Simulation summary

Si2N2O in Cmc21, vanadium (V, which isn't a vacancy) on Si's site, charge +1, atom: N with 2 Si at 1.76 Å and 1 V at 1.77 Å, 1.8 Å from the defect
functional: r2SCAN ΔSCF
remark: such values missed their lab check
N 1s core-level binding energy shift from the defect-free crystal: 0.85 eV
initial-state term of ΔEB(N 1s) (defective minus perfect crystal): 1.60 eV
screening contribution to the N 1s binding-energy shift with respect to the pristine crystal: -0.75 eV

ZrO2(-111) (monoclinic, hydroxylated, bridging OH at 4.5 nm⁻²), N atom (in C6H17HfN2O; bonded to 2 C and Hf) of the adsorbed product of the step O-Hf(NEtMe)3* + H2O → O-Hf(NEtMe)2(OH)* + HNEtMe (earlier: Hf(NEtMe)4 binds at O-H and loses NEtMe as HNEtMe), adsorbed at an areal density of 0.75/nm²
functional: HSE06 ΔSCF on r2SCAN+rVV10 geometries
remark: not checked against measurements; the product may have lower forms
N 1s CLS (reference: N bound to 2 C and 1 Hf in gas-phase TEMAHf): -0.54 eV

clean β-Si3N4(0001) surface, N atom (bonded to 2 C and Si) of intact adsorbed SiH(NMe2)3, adsorbed at an areal density of 0.67/nm²
functional: PBEsol ΔSCF on r2SCAN+rVV10 geometries
remark: not checked against measurements; the surface is metastable, as it has a lower form; at best metastable, as a reacted form is lower
EB(N 1s) − EB(N 1s, N bonded to 2 C and Si in gas-phase SiH(NMe2)3): 1.01 eV

bare monoclinic HfO2(-111), N atom (bonded to 2 C and Hf, and to Hf of the surface; N-C 1.46 to 1.48 Å, N-Hf 2.34 Å, N-surface Hf 2.38 Å) of intact adsorbed HfCp(NMe2)3, coverage 0.76 per nm²
functional: HSE06 ΔSCF on r2SCAN+rVV10 geometries
remark: not checked against measurements
core-level shift of N 1s, referenced to N bonded to 2 C and Hf in isolated HfCp(NMe2)3, mean of 3 such atoms: 0.46 eV

dimerized Ge(100) (2×1) fully covered by OH/H pairs, one per dimer, with the OH groups in line along one side of the row, N atom (in C8H25HfN4; bonded to 2 C and Hf, and to Ge of the surface) of reacted Hf(NMe2)4 (turned into C8H26HfN4O (with H2O from the slab, on Ge and O)), adsorbed at an areal density of 0.78/nm²
functional: r2SCAN ΔSCF on r2SCAN+rVV10 geometries
remark: not checked against measurements; other products may be lower
N 1s core-level shift with respect to N bound to 2 C and Hf in gas-phase Hf(NMe2)4: 0.32 eV
initial-state N 1s binding energy shift (vs. N bound to 2 C and Hf in gaseous TDMAH): 2.22 eV
core-hole screening contribution to the N 1s core-level shift with respect to N bound to 2 C and Hf in gas-phase TDMAH: -1.90 eV

uncovered (110) face of molybdenum, N atom (bonded to 2 C and Ta, and to Mo of the surface; one of 3 alike) of intact adsorbed Ta(NMe2)5, adsorbed at an areal density of 0.89/nm²
functional: r2SCAN ΔSCF on r2SCAN+rVV10 geometries
remark: not checked against measurements; partly dissociated, with a bond stretched by over 18%; at best metastable, as a reacted form is lower
core-level N 1s binding-energy shift (relative to N bonded to 2 C and Ta in gaseous Ta(NMe2)5, a mean over 5 such atoms, after adding the adsorbate-free surface's work function): 0.30 eV
initial-state part of the N 1s shift (relative to N bonded to 2 C and Ta in gaseous Ta(NMe2)5, a mean over 5 such atoms, after adding the adsorbate-free surface's work function): 2.40 eV
final-state (screening) part of the N 1s shift (relative to N bonded to 2 C and Ta in gaseous Ta(NMe2)5, a mean over 5 such atoms, after adding the adsorbate-free surface's work function): -2.10 eV

pseudomorphic Al0.25Ga0.75N on GaN(0001), N atom (bonded to 1 Al at 1.90 Å and 3 Ga at 1.95 to 2.00 Å; 3.1 Å from the defect's centre; 6.1 Å into the Al0.25Ga0.75N from the interface at the Ga face (0001) of GaN) at an N vacancy (charge 0; spin moment 1 μB; 6.1 Å into the Al0.25Ga0.75N from the interface at the Ga face (0001) of GaN) in a stack
functional: r2SCAN ΔSCF on HSE06 geometries
remark: atoms' shifts narrowly missed their lab check; one small model of the interface; the alloy is an ordered stand-in; the mean of any spin-split line
N 1s BE shift vs. the same atom without the defect: -0.01 eV

wurtzite AlN in P63mc, Zr on Al's site next to Zr on Al's site, charge -2, atom: N with 2 Al at 1.78 Å and 2 Zr at 2.10 to 2.26 Å, 2.1 Å from the defect
functional: r2SCAN ΔSCF
remark: such values missed their lab check
N 1s core-level binding energy shift from the defect-free crystal: -2.37 eV
initial-state term of ΔEB(N 1s) (defective minus perfect crystal): -1.94 eV
screening contribution to the N 1s binding-energy shift with respect to the pristine crystal: -0.43 eV

bare TiN(100), N atom (in C2H6N; bonded to 2 C, and to Ti of the surface) of the adsorbed product of the step W(NtBu)2(NMe2)2 → W(NtBu)2(NMe2)* + NMe2*, coverage 0.86 per nm²
functional: PBEsol ΔSCF on r2SCAN+rVV10 geometries
remark: not checked against measurements; the product may have lower forms
core-level N 1s binding-energy shift (relative to N bonded to 2 C and W in gaseous W(NtBu)2(NMe2)2, after adding the adsorbate-free surface's work function): -2.63 eV

Si0.5Ge0.5(100), with OH on each dimer's Si and H on its Ge, on alternate sides of the row, N atom (in C8H25N4Zr; bonded to 2 C and Zr; one of 3 alike) of reacted Zr(NMe2)4 (turned into C8H25N4Zr (with H from the slab, on O)), coverage 0.82 per nm²
functional: r2SCAN ΔSCF on r2SCAN+rVV10 geometries
remark: not checked against measurements; one random arrangement of the alloy; other products may be lower
ΔBE(N 1s) relative to N bound to 2 C and Zr in Zr(NMe2)4(g): -0.73 eV
N 1s core-level shift excluding final-state screening (vs. N coordinated to 2 C and one Zr in Zr(NMe2)4 gas): 0.26 eV
screening part of the nitrogen 1s chemical shift, ref. N bound to 2 C and Zr in gaseous TDMAZ: -0.99 eV